First-principles data

With Boltzmann equation in r2SCAN+rVV10, we obtain for AlInNa2Sn4 in P2_1 (temperature: 300) a lowest principal lattice thermal conductivity at 300 K from the phonon Boltzmann equation with r2SCAN force constants of 0.91 W/(m·K), a ratio of maximum to minimum directional lattice thermal conductivity at 300 K from the Boltzmann transport equation with the r2SCAN functional of 1.31, an average frequency-normalised phonon linewidth at 300 K (Boltzmann transport, r2SCAN) of 3.05 % and a fractional contribution of intermode tunnelling to κph at T = 300 K from the phonon Boltzmann equation in r2SCAN of 11.35 %.